Calculated properties

wurtzite ZnO with Ca on 8.33% of the cation sites, (0001) film at -2% biaxial strain, one quasi-random Zn44Ca4O48 cell, uniform polarization reversal through the layered hexagonal structure
functional: DFT-LDA
remark: not checked against measurements
ΔEsw (switching barrier): 321.2 meV per formula unit
energy of the polarization-reversed state with respect to the starting state, for a fixed dopant arrangement: 0.1 meV per formula unit
ferroelectric polarization Ps along c, half of the total reversal 2P_s: 93.1 μC cm⁻²

amorphous Al2O3 on bixbyite In2O3(001), Al atom (bonded to 4 O at 1.73 to 1.85 Å; 1.9 Å from the defect's centre; 0.9 Å into the amorphous Al2O3 from the interface) at an O vacancy (charge +2; 0.1 Å into the amorphous Al2O3 from the interface) in a stack
functional: r2SCAN ΔSCF on HSE06 geometries
remark: atoms' shifts narrowly missed their lab check; one small model of the interface; includes a wider rearrangement of the stack; the frozen core made Al's shifts 12% off in test molecules
Al 2p chemical shift relative to the same atom in the absence of the defect: 0.83 eV

magnesium monoxide (MgO), nitrogen–nitrogen complex (N_O–N_O), charge +1, spin 1/2, about D2h symmetry, nucleus: O with 6 Mg at 2.05 to 2.19 Å, 2.78 Å from the atom with the most spin, mean of 4 alike
functional: DD-PBE0 on HSE06 geometries
remark: this charge is never the stable one; the sign means little, as η is near 1
CQ(¹⁷O): 1.19 MHz

Ge dangling bond (Ge_3≡Ge•) with added H near the GeO₂/Ge(110) interface, 0.9 Å into the Ge from interface 1
functional: r2SCAN meta-GGA
remark: one site in one model; a lower structure may be missing; not checked against measurements
BE w.r.t. interstitial H at 5.9 Å into Ge (BE > 0 if bound, EF = E_VBM of Ge): 2.05 eV
binding energy Eb vs. H_i located 5.9 Å into the Ge (EF at mid-gap of Ge, positive = bound): 2.05 eV
energy cost of moving the bound H to an interstitial site 5.9 Å into the Ge when the Fermi level lies at the Ge conduction band minimum (CBM): 1.91 eV

reaction Ru(hfac)2(CO)2(g) + 3/2 CH3OH(g) → Ru(s) + 4 CF3CHO(g) + C2H4(g) + 7/2 CO(g), hfac: hexafluoroacetylacetonate
functional: ωB97M-V with measured sublimation enthalpies
remark: this method missed its lab check
reaction enthalpy ΔH at T = 298 K: 4.16 eV

wurtzite AlN (P63mc), Zn on Al's site next to Zn on Al's site, charge -1, spin 1/2, about Cs symmetry, nucleus: N with 4 Al at 1.88 to 1.90 Å, 2.95 Å from the atom with the most spin, mean of 2 alike
functional: DD-PBE0 on HSE06 geometries
¹⁴N isotropic hyperfine coupling constant: 0.87 MHz
¹⁴N dipolar HFCC A_dip (A∥ = A_iso + 2A_dip): 1.13 MHz
CQ(¹⁴N): 0.11 MHz
spin-up minus spin-down electron count in the atom's Voronoi cell: 0.018 electrons

clean Ni(111) single-crystal surface, ordered monolayer of the sulfonic acid C4H10O3S (R-SO3H → RSO3* + ½ H2, R = butyl), 4.81 molecules per nm², 1 per cell
functional: rev-vdW-DF2
total number of gauche linkages in the tails: 0 per cell
number of adsorbate–surface bonds averaged over the molecules: 2 per molecule
mean d(O_mol–Ni_surf): 1.96 Å

substitutional aluminum (Al_Zr) near the interface in an amorphous ZrO₂-on-Al₂O₃ stack, both layers amorphous, 1.3 Å into the amorphous ZrO2 from interface 1, at a site bonded to 7 O
functional: HSE06 hybrid DFT
remark: one site in one model; involves a charge at which the stack's own anions bond to each other; not converged with the cell's size; this method missed its lab check
trap energy ET − EV for the +1/-1 transition, with respect to the a-Al₂O₃ valence band: 1.78 eV
separation between the amorphous Al₂O₃ conduction-band edge and the +1/-1 trap level, EC − Et: 3.65 eV

H at the Σ = 9 (221)[11̄0] symmetric tilt grain boundary in fcc Ir, interstitial, 2.25 solute atoms per nm²
functional: LAK + Landauer transport
remark: the same calculation in r2SCAN missed its lab check on pure metals' clean boundaries; may not be converged
ΔRA relative to the clean boundary: 0.027 fΩ m²
areal resistance: 0.701 fΩ m²
⟨R⟩, average electron reflection probability: 57.5 %
G/A (Landauer): 0.8195 ×10¹⁵ S/m²

BHBr₂* dissociation to BBr₂* + H* at the (110) surface of tungsten
functional: RPBE//rev-vdW-DF2
remark: not checked against measurements
reaction energy at infinite separation of the adsorbed species: -0.04 eV

hydroxylated α-cristobalite SiO₂(101) (single silanols, 4.9 OH/nm²), band of the Si-O stretch of O bonded to Hf and Si (mixed with the Hf-O stretch of O bonded to Hf and Si; one mode per cell) at the reacting site before the step Hf-O-H* + InMe3 → Hf-O-InMe2* + CH4 (earlier: HfCl4 binds at O-H and loses Cl as HCl, then H2O replaces the grafted group's Cl with OH, releasing HCl (three times)), 1.6 nm² cell
functional: DFT (PBEsol)
average interatomic distance in the bonds that stretch: 1.619 Å

a-InGaZnO (In:Ga:Zn = 2:1:3), O atom (bonded to 2 In, 1 Ga and 1 Zn; 3.62 Å from the defect) at interstitial H (charge +1; as a hydroxyl; nearest metals In at 2.5 Å, In at 2.6 Å, Ga at 2.6 Å, Zn at 2.7 Å and In at 2.7 Å)
functional: HSE06 on r2SCAN geometries
remark: such values missed their lab check; a learned potential made the glass
¹⁷O NMR quadrupolar coupling parameter C_Q: 2.41 MHz

a 3-atom Mn cluster on Si(111), with one CH3 on each top Si atom, lowest form found, unreacted with the surface
functional: DFT (PBEsol)
remark: the same calculation in r2SCAN+rVV10 missed its lab check; may include a change of the surface itself; rests on an intact structure that is metastable against reacting with the surface
cohesive energy per atom of the adsorbed cluster, including its bonding to the surface, vs. free atoms (positive = bound): 0.96 eV

ordered Mg₀.₅Zn₀.₅O (Pmc2₁), cadmium incorporated on the zinc sublattice, an ordered alloy
functional: HSE06 hybrid DFT
shortest Cd–O bond length, q = 0: 2.14 Å
Cd dopant offset from the lattice site at q = 0: 0.03 Å

non-crystalline La₂Si₂O₇, one He atom, at one cell's bottleneck, in a ring of 3 La, 1 Si and 4 O atoms, centred 1.87 Å from the nearest atom of the undisturbed glass, closest contact He to O 2.09 Å
functional: PBE0-D3(BJ) on r2SCAN+rVV10 geometries
remark: not checked against measurements; a learned potential made the glass
Ea for permeation (highest transition state on the easiest route through the glass vs. the free gas): 1.08 eV
percolation barrier for diffusion through the glass, measured from the deepest site: 1.10 eV

O_i defect in amorphous In-Ga-Zn oxide, cation ratio In:Ga:Zn = 1:3:2, at a site where it rests at charge 0 as a peroxide ion, with O bonded to Ga at 1.88 Å, Zn at 2.05 Å, and O bonded to Zn at 2.13 Å, In at 2.21 Å
functional: HSE06 hybrid DFT
remark: a learned potential made the glass; not checked against measurements, and a related check on crystals missed; the RPA puts such levels lower in energy; one site in one model; includes a lasting rearrangement of the glass
(0/-2) level's depth below the conduction band minimum: 1.08 eV

reaction Mo((CH3)3CN)Cl2* → Mo((CH3)3CN)Cl* + Cl* on Mo(110)
functional: harmonic transition-state theory on r2SCAN+rVV10//rev-vdW-DF2
remark: the same calculation in rev-vdW-DF2 missed its lab check on barriers; no saddle, as the path falls straight to the products
300 °C reverse rate constant per site at unit coverages, log10(k/s⁻¹): 6.5

hydroxylated monoclinic ZrO2(-111), with 4.5 bridging OH per nm², surface Zr atom (bonded to 6 O, and to F of the adsorbate; 1.6 Å below the adsorbate-free surface's top heavy atom; one of 2 alike) beside intact adsorbed HfF4, coverage 0.75 per nm²
functional: r2SCAN on r2SCAN+rVV10 geometries
remark: a bond of the surface opens
ground-state q_Bader(Zr): 2.67 e
final-state partial charge on Zr from Bader analysis, including the charge of the core hole: 2.73 e
initial-state ΔBE(Zr 3d5/2) range across like atoms (max − min): 0.27 eV

rutile SnO2 (P42/mnm), In on Sn's site next to In on Sn's site, in its lowest form at each charge
functional: DD-r2SCAN
remark: the supercell may bias an open shell's anisotropy; not checked against measurements
P_min (q = 0), lowest principal value of the elastic dipole tensor Pij (P > 0 for expansion): 3.1 eV
intermediate eigenvalue of the elastic dipole tensor in charge state 0 (positive for lattice expansion): 17.6 eV
elastic dipole tensor, max. principal value (q = 0, > 0 for expansion): 25.3 eV

amorphous In-Ga-Zn oxide (In:Ga:Zn = 4:2:3), O atom (bonded to 2 In, 1 Ga and 1 Zn; 3.54 Å from the defect) at interstitial H (charge +1; as a hydroxyl; nearest metals In at 2.6 Å, In at 2.7 Å, In at 2.8 Å, In at 2.9 Å and Ga at 3.1 Å)
functional: r2SCAN meta-GGA
remark: not checked against measurements; a learned potential made the glass; without the cell's charged background, about 0.2 eV higher per unit of positive charge; with the core hole its sign may differ
initial-state O 1s core-level shift (CLS) from the mean O binding energy in the defect-free film: 0.33 eV
defect-induced initial-state shift in the O 1s binding energy of the same atom: 0.14 eV

In-Ga-O in the amorphous phase (In:Ga at. ratio 1:5), Ga atom (bonded to 4 O; 1.62 Å from the defect) at an O vacancy with one H 3.2 Å away (charge -1; as H on metal; the missing O was bonded to 3 Ga; the metals nearest to the vacant site are Ga at 1.6 Å, In at 1.8 Å, Ga at 2.1 Å, Ga at 3.1 Å and Ga at 3.4 Å)
functional: r2SCAN meta-GGA
remark: not checked against measurements; a learned potential made the glass; metals trap two of the electrons, and in HSE06 such forms are almost never as stable as charge +1; without the cell's charged background, about 0.2 eV higher per unit of positive charge; with the core hole its sign may differ
initial-state Ga 1s core-level shift (CLS) from the mean Ga binding energy in the defect-free film: -0.08 eV
defect-induced initial-state shift in the Ga 1s binding energy of the same atom: 0.02 eV

polar orthorhombic (Pca21) Hf0.75Zr0.25O2 with Gd on 6.25% of the cation sites and compensating vacancies on 1.56% of the O sites, stress-free, one quasi-random Hf23Zr7Gd2O63 cell, single domain, axis 1 the long one and 3 along the polarization as counted from fluorite
functional: DFT (PBEsol)
remark: not checked against measurements
e33 piezoelectric coefficient: -1.35 C/m²
e31 piezoelectric coefficient: -1.30 C/m²
e32 piezoelectric coefficient: -1.44 C/m²
e15 piezoelectric coefficient: -0.19 C/m²
e24 piezoelectric coefficient: 0.68 C/m²

cobalt disilicide (CoSi₂) (Fm3̄m), Cd dissolved, rich limits set by the pure elements or spontaneous vacancies, ignoring other compounds
functional: optB86b-vdW on r2SCAN geometries
remark: not checked against measurements
activation energy for interstitial diffusion at equilibrium under Co-rich conditions, referenced to the most stable site: 4.05 eV
activation energy for interstitial diffusion at equilibrium under Si-rich conditions, referenced to the most stable site: 3.38 eV

beta-trisilicon tetranitride (P6₃/m), silicon–hydrogen complex (Si_N–Hᵢ), on the N site with 3 Si neighbours at a mean 1.74 Å, net spin 0 μB at charge 0 and 1 μB at charge -1
functional: HISS
remark: one charge is never the lowest (negative U); such values missed their lab check
E_opt (vertical), electron photoionization to the conduction band from charge -1: 2.71 eV
vertical luminescence energy for valence-band hole capture, initial defect charge -1: 3.91 eV